| Formula | System | Method | Remark | Result |
|---|---|---|---|---|
| uncovered (110) surface of SnO2 with the rutile structure | ordered monolayer of the amine C10H6F17N (R-NH2 → RNH2*, R = 1H,1H,2H,2H-perfluorodecyl), 3.11 molecules per nm², 2 per cell | BEEF-vdW on rev-vdW-DF2 geometries | not checked against measurements; sensitive to the slab's thickness | per-molecule reaction energy ΔE_r (from the uncoated surface and gaseous reactant, ΔE_r < 0 favorable) -2.18 eV |
| pristine Al(111) | ordered monolayer of the carboxylic acid C13H10O2 (R-COOH → RCOO* + ½ H2, R = biphenyl-4-yl), 4.15 molecules per nm², 2 per cell | BEEF-vdW on rev-vdW-DF2 geometries | not checked against measurements; a thicker slab binds a little more weakly | per-molecule reaction energy ΔE_r (from the uncoated surface and gaseous reactant, ΔE_r < 0 favorable) -2.19 eV |
| fully OH-capped 4H-SiC(0001) surface, one OH per topmost Si | ordered monolayer of the silanetriol C11H27NO3Si (O-H* + R-Si(OH)3 → O-Si(OH)2R* + H2O, R = 11-aminoundecyl), 4.88 molecules per nm², 2 per cell | rev-vdW-DF2 | not checked against measurements; on the hexagonally stacked one of this polytype's two terraces; the silanes aren't cross-linked | per-molecule reaction energy ΔE_r (from the uncoated surface and gaseous reactant, ΔE_r < 0 favorable) -0.81 eV; grafting energy per unit area from the vapour onto the ungrafted surface (negative = favourable) -4.0 eV/nm² |
| bare (10-10) surface of GaN | ordered monolayer of the thiol C11H22S (R-SH → RS* + H*, R = undec-10-enyl, H* on a surface anion), 2.43 molecules per nm², 2 per cell | BEEF-vdW on rev-vdW-DF2 geometries | not checked against measurements | per-molecule reaction energy ΔE_r (from the uncoated surface and gaseous reactant, ΔE_r < 0 favorable) -3.11 eV |